[r²SCAN+rVV10] Th2Rb2S5 in Cmce: E_f = -2.08 eV/atom
[r²SCAN] VCdAgO4 in Pnma: V quadrupolar coupling magnitude = 2.98 MHz, highest zero-field quadrupole resonance frequency of the V nuclei = 0.629 MHz
[r²SCAN] Cu2PtFe in Pmm2: highest spin moment in any atom-centred sphere = 3.22 μ_B
[r²SCAN] SrBa8B6N12 in Pm-3m: distance to the convex hull = 0.0 meV per atom, E_coh = 5.41 eV/atom, crystal density = 4.65 g/cm^3
[r²SCAN] AlGaMo in P-1: PDOS(EF) of molybdenum 4d orbitals per eV per atom of Mo = 0.48, PDOS(EF) of gallium 4s orbitals per eV per atom of Ga = 0.014, PDOS(EF) of gallium 4p orbitals per eV per atom of Ga = 0.072, PDOS(EF) of aluminum 3p orbitals per eV per atom of Al = 0.072
[r²SCAN] PdAg3F6 in Fmmm: crystal density = 5.90 g/cm^3
[r²SCAN] AuNiSe2 in P63/mmc: worst-axis resistivity scaling figure of merit ρ0 × λ = 146 ×10⁻¹⁶ Ω m²
[r²SCAN+rVV10] C4H8N2O4 in Pbca: occupation n_2p per N atom = 3.8, centroid of the occupied N 2p PDOS (E_VBM = 0) = -5.05 eV
[r²SCAN] Pd8B2As in C2/m: reflectance at 450 nm = 49 %, reflectance at 550 nm = 49 %, reflectance at 633 nm = 51 %, reflectance at 650 nm = 52 %
[r²SCAN+rVV10 shifted to the HSE06 gap] CuLaCaTe2Se in Cmcm: index of refraction along a at a wavelength of 589 nm = 3.41, real part of the refractive index for E ∥ b at 589 nm = 3.53, index of refraction for c-polarized light (589 nm) = 3.38
[r²SCAN] SrCuAlS3 in P21/m: pressure coefficient of the band gap dE_g/dP = -4.4 meV/GPa, computed bandgap volume deformation potential αV = 0.29 eV, computed volume deformation potential of the minimum direct band gap = 0.29 eV, bulk modulus (K) = 64.6 GPa
[r²SCAN] Au3V in P4/mmm: net magnetic moment μ = 0.00 μB/atom